Computed values

[r2SCAN+rVV10] ferroelectric Pca2_1 ZrO2(001) film sandwiched between Mo(110) electrodes under short-circuit conditions, 8 cation planes thick, bcc Mo strained to fit the film, abrupt single-domain model, polarization counted from cubic fluorite, with 1/2 O removed for each outermost cation at its top interface, polarized toward the top interface, at the interface that the polarization points away from (remark: not checked against measurements): areal density of O(film)–Mo(electrode) contacts = 18.8 per nm², smallest interatomic separation between film-side O and electrode-side Mo = 2.07 Å, mean interfacial bond length between film O and electrode Mo = 2.18 Å, areal density of Zr(film)–Mo(electrode) contacts = 27.5 per nm², smallest interatomic separation between film-side Zr and electrode-side Mo = 2.93 Å, mean interfacial bond length between film Zr and electrode Mo = 3.43 Å